Compound; System; Method; Remark; Result
OH-terminated α-cristobalite SiO2(101) with 4.9 single Si-OH groups per nm²; "band of the skeletal bend at Mo bonded to three N and O (mixed with the skeletal bend at N bonded to two C and Mo; 2 modes per cell) at the reacting site before the step O-Mo(NMe2)3* → O-MoH(NMe2)2* + MeN=CH2 (earlier: Mo(NMe2)4 binds at O-H and loses NMe2 as HNMe2), slab model with a cell area of 1.6 nm²"; rev-vdW-DF2; "not checked against measurements; less sure, as it couples to atoms that were held"; infrared intensity (per cell, field normal to the surface) 4.8 km/mol
Si(100)-(2×1), with one H on each dimer atom; "band of the bend of CH bonded to two C (mixed with the C-C stretch of CH bonded to two C; bend of CH bonded to two C and Si; the 4th highest in wavenumber of 7 such; one mode per cell) at the reacting site after the step Si-H* + CoCp2 → Si-C5H5* + CoH(C5H5), 1.2 nm² cell"; GGA-PBEsol; "not checked against measurements; the product may have lower forms; rough, from few k-points"; infrared intensity (per cell, summed over both in-plane directions) 47 km/mol
amorphous InGaZnO4 with 6.9 OH per nm²; band of the O-H stretch of OH bonded to Hf and In (one mode per cell) at the reacting site after the step O-HfCl3* + H2O → O-HfCl2(OH)* + HCl (earlier: HfCl4 binds at O-H and loses Cl as HCl), 1.2 nm² cell; GGA-PBEsol; "not checked against measurements; one small patch, and a learned potential made the glass; other bonds also changed, which the equation doesn't show; the product may have lower forms; rough, from few k-points"; infrared intensity (per cell, summed over both in-plane directions) 10 km/mol